Relaxed structures from a DFT study of these cases, among others:
- the reaction HF(g) → HF(surface, split or whole) on GaN(10-10), with one OH on each top Ga and one H on each top N, after adsorbing 1.0 HF per nm²
- the removal of one surface atom as NH3(g) on GaN(10-10), with one OH on each top Ga and one H on each top N, after adsorbing 1.0 HF per nm²
- the reaction HF(g) → HF(surface, split or whole) on GaN(10-10), with one OH on each top Ga and one H on each top N, after adsorbing 2.0 HF per nm²
- the removal of one surface atom as NH3(g) on GaN(10-10), with one OH on each top Ga and one H on each top N, after adsorbing 2.0 HF per nm²
- the reaction HF(g) → HF(surface, split or whole) on GaN(10-10), with one OH on each top Ga and one H on each top N, after adsorbing 4.1 HF per nm²
- the removal of one surface atom as GaF3(g) on GaN(10-10), with one OH on each top Ga and one H on each top N, after adsorbing 4.1 HF per nm²
- the removal of one surface atom as NH3(g) on GaN(10-10), with one OH on each top Ga and one H on each top N, after adsorbing 4.1 HF per nm²
- the reaction HF(g) → HF(surface, split or whole) on GaN(10-10), with one OH on each top Ga and one H on each top N, after adsorbing 6.1 HF per nm²

They can include metastable forms and reference structures, such as a clean host or a free molecule. Learned potentials proposed many of the starting structures, and made any amorphous part.

The surface at one coverage (F6Ga48H30N48O12), relaxed in r2SCAN+rVV10 with the first 66 atoms held:
144
Lattice="10.8451 0 0 -4.9375 9.0948 0 0 0 33" pbc="T T F"
H 3.904 1.335 2
H 6.695 2.85 2.001
H -1.358 4.366 2.001
H 1.434 5.881 2.001
H 4.227 7.397 2
H -3.826 8.913 2
O 1.875 0.175 2.474
O 4.667 1.692 2.474
O 7.458 3.207 2.474
O -0.595 4.723 2.474
O 2.197 6.238 2.474
O 4.99 7.754 2.474
H 8.355 1.286 3.27
H 0.302 2.801 3.27
H 3.094 4.317 3.27
H 5.886 5.833 3.27
H -2.167 7.349 3.27
H 0.626 8.865 3.27
Ga 1.416 0.73 4.147
Ga 4.208 2.245 4.147
Ga 7 3.761 4.147
Ga -1.053 5.277 4.147
Ga 1.739 6.793 4.147
Ga 4.531 8.308 4.147
N 8.535 0.926 4.213
N 0.482 2.442 4.213
N 3.275 3.957 4.213
N 6.067 5.473 4.213
N -1.986 6.989 4.213
N 0.806 8.505 4.213
Ga 6.812 0.773 5.089
N 3.098 0.956 5.089
Ga -1.241 2.288 5.089
N 5.89 2.471 5.09
Ga 1.551 3.804 5.089
N -2.163 3.987 5.09
Ga 4.343 5.32 5.089
N 0.629 5.503 5.089
Ga -3.71 6.836 5.089
N 3.421 7.019 5.089
Ga -0.918 8.352 5.089
N -4.632 8.535 5.089
Ga 0.002 0.001 6.917
N 7.124 0.199 6.915
Ga 2.794 1.516 6.917
N -0.929 1.715 6.915
Ga 5.586 3.032 6.918
N 1.863 3.231 6.915
Ga -2.467 4.548 6.918
N 4.656 4.747 6.915
Ga 0.325 6.064 6.917
N -3.397 6.262 6.915
Ga 3.117 7.58 6.917
N -0.605 7.778 6.915
Ga 5.424 0.001 7.837
N 1.702 0.199 7.839
Ga 8.216 1.518 7.838
N 4.494 1.715 7.839
Ga 0.163 3.033 7.837
N 7.285 3.231 7.84
Ga 2.955 4.549 7.837
N -0.767 4.746 7.839
Ga 5.747 6.064 7.838
N 2.025 6.262 7.839
Ga -2.306 7.58 7.837
N 4.817 7.778 7.839
Ga 1.396 0.749 9.674
N 8.513 0.959 9.674
Ga 4.19 2.269 9.67
N 0.465 2.464 9.67
Ga 6.987 3.799 9.668
N 3.265 3.99 9.67
Ga -1.079 5.307 9.665
N 6.056 5.513 9.675
Ga 1.724 6.823 9.673
N -1.997 7.024 9.672
Ga 4.51 8.342 9.671
N 0.79 8.534 9.673
Ga 6.809 0.757 10.605
N 3.096 0.946 10.595
Ga 9.608 2.272 10.591
N 5.895 2.479 10.567
Ga 1.562 3.781 10.569
N -2.16 3.992 10.604
Ga 4.352 5.325 10.583
N 0.626 5.487 10.573
Ga -3.693 6.832 10.606
N 3.418 7.035 10.601
Ga -0.898 8.33 10.61
N 6.205 8.537 10.598
N 7.082 0.215 12.445
Ga 2.798 1.505 12.425
N 9.911 1.7 12.429
Ga 5.579 3.049 12.382
N 1.878 3.211 12.412
Ga -2.478 4.596 12.428
N 4.655 4.74 12.417
Ga 0.311 6.065 12.388
N -3.375 6.298 12.432
Ga 3.087 7.63 12.439
N -0.571 7.751 12.439
Ga 5.885 9.08 12.434
O 4.54 1.688 13.141
O 2.046 6.198 13.108
N 1.696 0.175 13.295
Ga 8.195 1.518 13.326
Ga 0.177 2.993 13.322
N 7.277 3.222 13.266
Ga 2.953 4.555 13.251
N -0.725 4.705 13.304
N 4.805 7.724 13.305
Ga 5.778 6.032 13.363
Ga -2.234 7.608 13.449
Ga 0.434 9.053 13.519
H 7.074 3.548 14.217
H 1.535 0.439 14.276
H -0.905 5.027 14.259
H 4.695 7.975 14.312
F -1.047 8.868 14.776
F 1.489 8.565 14.92
F 0.623 2.491 14.983
F 3.033 4.284 15.017
O 6.04 5.319 15.02
F -2.276 6.573 14.963
F 8.594 1.382 15.065
H 6.849 5.706 15.384
H 3.521 1.255 15.772
H 2.263 2.341 15.877
H 2.665 5.789 15.934
H 9.14 0.004 15.974
H 2 7.185 15.963
O 4.663 8.25 16.1
H -3.023 7.904 16.18
O -3.526 8.714 16.339
N 3.002 1.872 16.412
H 3.969 7.595 16.353
H -4.469 8.452 16.397
O 2.576 6.59 16.474
H 5.007 4.39 16.575
H 3.63 2.608 16.861
H 2.532 1.239 17.06
N 4.578 3.98 17.408
H 3.958 4.695 17.775
H 5.316 3.855 18.092

The surface at one coverage (F8Ga48H32N48O12), relaxed in r2SCAN+rVV10 with the first 66 atoms held:
148
Lattice="10.8451 0 0 -4.9375 9.0948 0 0 0 33" pbc="T T F"
H 3.904 1.335 2
H 6.695 2.85 2.001
H -1.358 4.366 2.001
H 1.434 5.881 2.001
H 4.227 7.397 2
H -3.826 8.913 2
O 1.875 0.175 2.474
O 4.667 1.692 2.474
O 7.458 3.207 2.474
O -0.595 4.723 2.474
O 2.197 6.238 2.474
O 4.99 7.754 2.474
H 8.355 1.286 3.27
H 0.302 2.801 3.27
H 3.094 4.317 3.27
H 5.886 5.833 3.27
H -2.167 7.349 3.27
H 0.626 8.865 3.27
Ga 1.416 0.73 4.147
Ga 4.208 2.245 4.147
Ga 7 3.761 4.147
Ga -1.053 5.277 4.147
Ga 1.739 6.793 4.147
Ga 4.531 8.308 4.147
N 8.535 0.926 4.213
N 0.482 2.442 4.213
N 3.275 3.957 4.213
N 6.067 5.473 4.213
N -1.986 6.989 4.213
N 0.806 8.505 4.213
Ga 6.812 0.773 5.089
N 3.098 0.956 5.089
Ga -1.241 2.288 5.089
N 5.89 2.471 5.09
Ga 1.551 3.804 5.089
N -2.163 3.987 5.09
Ga 4.343 5.32 5.089
N 0.629 5.503 5.089
Ga -3.71 6.836 5.089
N 3.421 7.019 5.089
Ga -0.918 8.352 5.089
N -4.632 8.535 5.089
Ga 0.002 0.001 6.917
N 7.124 0.199 6.915
Ga 2.794 1.516 6.917
N -0.929 1.715 6.915
Ga 5.586 3.032 6.918
N 1.863 3.231 6.915
Ga -2.467 4.548 6.918
N 4.656 4.747 6.915
Ga 0.325 6.064 6.917
N -3.397 6.262 6.915
Ga 3.117 7.58 6.917
N -0.605 7.778 6.915
Ga 5.424 0.001 7.837
N 1.702 0.199 7.839
Ga 8.216 1.518 7.838
N 4.494 1.715 7.839
Ga 0.163 3.033 7.837
N 7.285 3.231 7.84
Ga 2.955 4.549 7.837
N -0.767 4.746 7.839
Ga 5.747 6.064 7.838
N 2.025 6.262 7.839
Ga -2.306 7.58 7.837
N 4.817 7.778 7.839
Ga 1.393 0.763 9.667
N 8.529 0.961 9.667
Ga 4.189 2.275 9.668
N 0.476 2.484 9.674
Ga 6.977 3.801 9.665
N 3.262 3.988 9.673
Ga -1.081 5.306 9.669
N 6.043 5.507 9.682
Ga 1.727 6.811 9.675
N -2.016 7.019 9.682
Ga 4.523 8.339 9.665
N 0.79 8.529 9.672
Ga 6.823 0.763 10.564
N 3.089 0.955 10.579
Ga -1.227 2.293 10.579
N 5.9 2.475 10.575
Ga 1.578 3.798 10.623
N 8.667 3.998 10.604
Ga 4.345 5.289 10.632
N 0.616 5.494 10.572
Ga 7.124 6.817 10.619
N 3.442 7.018 10.567
Ga -0.916 8.34 10.581
N -4.63 8.543 10.6
Ga 0.004 0.044 12.418
N 7.152 0.176 12.399
Ga 2.792 1.577 12.4
N -0.912 1.744 12.406
Ga 5.547 3.053 12.396
Ga 8.329 4.574 12.429
Ga 0.325 6.045 12.402
Ga 3.139 7.573 12.388
N -0.6 7.746 12.428
N 1.903 3.265 12.463
N 4.618 4.71 12.464
N 7.395 6.266 12.479
O 4.566 1.577 13.028
O 2.043 6.246 13.061
N 1.743 0.205 13.277
Ga 8.245 1.5 13.271
N 7.269 3.17 13.294
N -0.783 4.718 13.281
Ga -2.317 7.579 13.306
N 4.84 7.791 13.302
Ga 0.523 9.049 13.256
Ga 0.223 3.057 13.368
Ga 5.625 6.011 13.485
Ga 2.931 4.583 13.669
H 1.563 0.513 14.236
H 4.595 8.105 14.244
H 7.105 3.484 14.252
H -0.909 4.993 14.26
F 3.554 3.163 14.809
F 4.016 5.72 14.81
F 0.245 2.086 14.912
F 1.398 4.5 14.886
F 8.476 0.943 14.974
F 6.572 5.502 15.006
F 0.755 8.902 15.034
F -1.893 7.41 15.07
H 3.576 1.492 15.527
H -2.815 5.185 15.812
H 3.321 0.01 15.935
H 4.552 3.576 16.003
H 6.473 0.838 16.214
O 3.247 0.926 16.248
H 1.546 3.603 16.165
O -1.942 4.965 16.192
H -1.511 5.83 16.204
H 9.662 2.036 16.272
H 5.667 4.549 16.336
O 5.249 3.744 16.682
H 2.032 2.103 16.773
H 6.126 2.393 16.852
H -1.585 3.391 16.863
N 6.666 1.486 16.997
H 7.678 1.693 17.047
N 1.539 2.983 17.021
O 9.453 2.464 17.122
H 0.556 2.779 17.254
H 2.018 3.437 17.789
H 6.352 1.056 17.859
